| Compound | Symmetry | Method | Mean atomic volume [Å³ per atom] |
|---|---|---|---|
| RbFeBr<sub>4</sub> | P2<sub>1</sub>/m, No. 11 | r2SCAN+U+rVV10 | 37.0 |
| MgTi<sub>2</sub>O<sub>4</sub> | P1, No. 1 | r2SCAN+U | 11.2 |
| Zr<sub>2</sub>CoNi | P-1, No. 2 | DFT-r2SCAN | 16.2 |
| Pb5Cu2Cl12 | C2/m | r2SCAN+rVV10 | 27.1 |
| CaRuB<sub>4</sub> | Pbam, No. 55 | DFT-r2SCAN | 10.1 |
| C<sub>30</sub>H<sub>38</sub>N<sub>6</sub>O<sub>2</sub> | P-1, No. 2 | r2SCAN+rVV10 | 8.9 |
| Ba<sub>8</sub>MgAg<sub>2</sub> | Cm, No. 8 | DFT-r2SCAN | 49.0 |
| KNa<sub>2</sub>CrF<sub>6</sub> | P2<sub>1</sub>/c, No. 14 | r2SCAN+U | 14.0 |
| Y2CuAuSn2 | Pm | DFT-r2SCAN | 23.8 |
| GdCo2SiP | I4mm | DFT-r2SCAN | 14.3 |
| Zr<sub>3</sub>VFe<sub>4</sub> | P4/mmm, No. 123 | DFT-r2SCAN | 15.8 |
| Ba<sub>2</sub>CaCeGd<sub>2</sub>Cu<sub>2</sub>Ti<sub>2</sub>O<sub>14</sub> | P4mm, No. 99 | r2SCAN+U | 12.9 |